Computed values

Within HSE06 on r2SCAN+rVV10 geometries, the tetragonal (P42/nmc) phase of Hf0.5Zr0.5O2 doped with Sr on 9.38% of cation sites, with 4.69% of the O sites vacant for charge compensation (zero stress, one Zr15Hf14Sr3O61 special quasirandom structure (SQS)) (remark: the same calculation in r2SCAN+rVV10 missed its lab check; the tetragonal cell is distorted, and is tetragonal only on average; nearer to cubic than to tetragonal) is found to have a total energy relative to the ferroelectric orthorhombic phase (Pca21) of -40.9 meV per formula unit.